DFT results

amorphous indium-zinc oxide (1:3 In:Zn), Zn atom (bonded to 5 O; 2.69 Å from the defect) at interstitial H (charge -1; as H on metal; nearest metals Zn at 1.6 Å, In at 1.9 Å, Zn at 2.7 Å, Zn at 3.0 Å and Zn at 3.1 Å)
functional: LAK on r2SCAN geometries
remark: such values missed their lab check; a learned potential made the glass; usually not the lowest form at this charge
⁶⁷Zn C_Q: -17.2 MHz

amorphous indium-zinc oxide (1:2 In:Zn), Zn atom (bonded to 4 O; 3.77 Å from the defect) at two interstitial H from a split H2 (charge 0; as one H on metal and a hydroxyl; the metals nearest to either H are Zn at 1.6 Å, Zn at 2.4 Å, Zn at 2.4 Å, Zn at 2.5 Å and In at 2.6 Å)
functional: HSE06 on r2SCAN geometries
remark: such values missed their lab check; a learned potential made the glass
⁶⁷Zn C_Q: 16.5 MHz

amorphous gallium-zinc oxide (1:5 Ga:Zn), Zn atom (bonded to 4 O at 1.92 to 2.07 Å), pristine, quenched model 6
functional: r2SCAN with semicore states
remark: such values missed their lab check; a learned potential made the glass
⁶⁷Zn C_Q: -17.7 MHz

amorphous In-Zn oxide (In:Zn = 2:1), Zn atom (bonded to 4 O; to 5 O without the defect; 2.35 Å from the defect) at an O vacancy (charge +2; the missing O was bonded to 4 In and 1 Zn; nearest metals In at 2.3 Å, In at 2.3 Å, Zn at 2.4 Å, In at 2.4 Å and In at 2.5 Å)
functional: r2SCAN
remark: such values missed their lab check; a learned potential made the glass
⁶⁷Zn C_Q: 32.2 MHz
EFG asymmetry parameter η: 0.40

amorphous In-Zn oxide (In:Zn = 1:1), Zn atom (neighbours O at 1.85 and 1.94 Å; H at 1.58 Å; nearest metal Zn at 2.88 Å; 1.58 Å from the defect) at an O vacancy with one H 2.0 Å away (charge -1; as H on metal; the missing O was bonded to 1 In and 3 Zn; the metals nearest to the vacant site are In at 1.6 Å, Zn at 1.9 Å, Zn at 2.1 Å, Zn at 2.6 Å and Zn at 3.3 Å)
functional: r2SCAN
remark: such values missed their lab check; a learned potential made the glass; it may ionize in a larger cell; metals trap two of the electrons, and in HSE06 such forms are almost never as stable as charge +1
⁶⁷Zn C_Q: 54.7 MHz
EFG asymmetry parameter η: 0.48

amorphous gallium-zinc oxide (1:2 Ga:Zn), Zn atom (bonded to 4 O at 1.89 to 2.03 Å), pristine, quenched model 4
functional: LAK on r2SCAN geometries
remark: such values missed their lab check; a learned potential made the glass
⁶⁷Zn C_Q: -22.3 MHz

amorphous In-Zn oxide (In:Zn = 1:5), Zn atom (bonded to 4 O; 3.83 Å from the defect) at interstitial H (charge -1; as a hydroxyl; nearest metals Zn at 2.3 Å, Zn at 2.3 Å, Zn at 2.6 Å, In at 2.6 Å and In at 2.6 Å)
functional: r2SCAN
remark: such values missed their lab check; a learned potential made the glass; metals trap two of the electrons, and in HSE06 such forms are almost never as stable as charge +1
⁶⁷Zn C_Q: -14.3 MHz
EFG asymmetry parameter η: 0.07

amorphous In-Ga-Zn oxide (In:Ga:Zn = 1:2:1), Zn atom (neighbours O at 1.94, 2.03 and 2.05 Å; H at 1.64 Å; nearest metal Ga at 3.15 Å; 1.64 Å from the defect) at interstitial H (charge -1; as H on metal; nearest metals Zn at 1.6 Å, Ga at 1.9 Å, Ga at 3.0 Å, Ga at 3.1 Å and Ga at 3.2 Å)
functional: r2SCAN
remark: such values missed their lab check; a learned potential made the glass; usually not the lowest form at this charge
⁶⁷Zn C_Q: 11.0 MHz
EFG asymmetry parameter η: 0.38

amorphous Ga-Zn oxide (Ga:Zn = 2:1), Zn atom (bonded to 4 O; to 5 O without the defect; 2.36 Å from the defect) at interstitial H (charge -1; as a hydroxyl; nearest metals Ga at 2.2 Å, Ga at 2.2 Å, Zn at 2.4 Å, Ga at 2.9 Å and Ga at 3.1 Å)
functional: LAK on r2SCAN geometries
remark: such values missed their lab check; a learned potential made the glass; metals trap two of the electrons
⁶⁷Zn C_Q: 23.6 MHz

amorphous Ga-Zn oxide (Ga:Zn = 1:1), Zn atom (bonded to 4 O; 3.30 Å from the defect) at an O vacancy (charge +2; the missing O was bonded to 2 Ga and 1 Zn; nearest metals Zn at 2.0 Å, Ga at 2.2 Å, Ga at 2.9 Å, Zn at 3.3 Å and Ga at 3.5 Å)
functional: LAK on r2SCAN geometries
remark: such values missed their lab check; a learned potential made the glass
⁶⁷Zn C_Q: 25.1 MHz

amorphous In-Ga-Zn oxide (In:Ga:Zn = 3:1:1), Zn atom (bonded to 4 O at 1.96 to 2.12 Å), defect-free, quenched sample 8
functional: LAK on r2SCAN geometries
remark: such values missed their lab check; a learned potential made the glass; the sign means little, as η is near 1
⁶⁷Zn C_Q: 18.0 MHz

amorphous oxide with a metal composition of In:Ga:Zn = 5:1:3, Zn atom (bonded to 4 O; 2.47 Å from the defect) at interstitial H (charge +1; as a hydroxyl; nearest metals Zn at 2.4 Å, Zn at 2.5 Å, Zn at 2.5 Å, In at 2.6 Å and In at 2.7 Å)
functional: r2SCAN
remark: such values missed their lab check; a learned potential made the glass; the structure isn't a minimum in HSE06; includes a lasting rearrangement of the glass
⁶⁷Zn C_Q: 24.9 MHz
EFG asymmetry parameter η: 0.35

amorphous In-Ga-Zn oxide (In:Ga:Zn = 2:1:3), Zn atom (bonded to 4 O; 3.56 Å from the defect) at interstitial H (charge +1; as a hydroxyl; nearest metals Ga at 2.4 Å, Zn at 2.6 Å, Zn at 2.7 Å, In at 2.7 Å and Ga at 3.0 Å)
functional: LAK on r2SCAN geometries
remark: such values missed their lab check; a learned potential made the glass
⁶⁷Zn C_Q: 21.7 MHz

amorphous oxide with a metal composition of In:Ga:Zn = 1:1:4, Zn atom (with a share of the trapped electrons; neighbours O at 1.87, 2.00 and 2.49 Å; nearest metal Zn at 2.48 Å; 1.58 Å from the defect) at an O vacancy with one H 3.8 Å away (charge -1; as H on metal; the missing O was bonded to 1 In, 1 Ga and 2 Zn; the metals nearest to the vacant site are Zn at 1.6 Å, In at 1.6 Å, Zn at 2.1 Å, Zn at 2.4 Å and Ga at 2.9 Å)
functional: LAK on r2SCAN geometries
remark: such values missed their lab check; a learned potential made the glass; it may ionize in a larger cell; metals trap two of the electrons, and in HSE06 such forms are almost never as stable as charge +1
⁶⁷Zn C_Q: 40.4 MHz
EFG asymmetry parameter η: 0.50

amorphous oxide with a metal composition of In:Ga:Zn = 1:1:2, Zn atom (bonded to 4 O at 1.90 to 2.05 Å), pristine, quenched model 8
functional: LAK on r2SCAN geometries
remark: such values missed their lab check; a learned potential made the glass
⁶⁷Zn C_Q: 22.5 MHz

amorphous oxide with a metal composition of In:Ga:Zn = 1:3:6, Zn atom (bonded to 4 O at 1.89 to 2.05 Å), pristine, quenched model 8
functional: LAK on r2SCAN geometries
remark: such values missed their lab check; a learned potential made the glass; the sign means little, as η is near 1
⁶⁷Zn C_Q: -18.4 MHz

amorphous InGaZnO4 (cooled at 3 K/ps), Zn atom (bonded to 4 O at 1.89 to 2.11 Å), defect-free, quenched sample 6
functional: r2SCAN with semicore states
remark: such values missed their lab check; a learned potential made the glass; the sign means little, as η is near 1
⁶⁷Zn C_Q: -28.3 MHz

amorphous gallium-zinc oxide (5:1 Ga:Zn), Zn atom (bonded to 5 O; 2.58 Å from the defect) at interstitial H (charge -1; as a hydroxyl; nearest metals Ga at 2.5 Å, Ga at 2.5 Å, Ga at 2.5 Å, Zn at 2.6 Å and Ga at 3.2 Å)
functional: r2SCAN
remark: such values missed their lab check; a learned potential made the glass; metals trap two of the electrons
⁶⁷Zn C_Q: -18.1 MHz
EFG asymmetry parameter η: 0.49

amorphous oxide with a metal composition of In:Ga:Zn = 5:1:6, Zn atom (bonded to 4 O; 3.99 Å from the defect) at interstitial H (charge -1; as H on metal; nearest metals Zn at 1.6 Å, Zn at 1.7 Å, In at 3.1 Å, In at 3.4 Å and Zn at 3.4 Å)
functional: HSE06 on r2SCAN geometries
remark: such values missed their lab check; a learned potential made the glass; usually not the lowest form at this charge; includes a lasting rearrangement of the glass; the sign means little, as η is near 1
⁶⁷Zn C_Q: -15.6 MHz

amorphous In-Zn oxide (In:Zn = 5:1), Zn atom (bonded to 4 O; 3.63 Å from the defect) at interstitial H (charge -1; as H on metal; nearest metals In at 1.8 Å, In at 1.9 Å, In at 3.0 Å, In at 3.5 Å and Zn at 3.6 Å)
functional: HSE06 on r2SCAN geometries
remark: such values missed their lab check; a learned potential made the glass; usually not the lowest form at this charge; the sign means little, as η is near 1
⁶⁷Zn C_Q: 14.9 MHz